Computed values

InPd5Se [P4/mmm, tetragonal] by r²SCAN+rVV10 -> spin polarization of the current (negative for minority spin) 0.00 %, root mean square Fermi velocity 3.92 10⁵ m/s, minimum plasma frequency over all directions 3.30 eV, product of bulk resistivity and electron mean free path 18.9 10⁻¹⁶ Ω m², ρ0λ along the optimal transport axis 18.5 10⁻¹⁶ Ω m², ρλ along the worst axis 19.1 10⁻¹⁶ Ω m²
CoGe2 [Fm-3m, cubic], (111) facet, ISPIN = 1 by r2SCAN -> surface energy per unit area 1.0 J m⁻²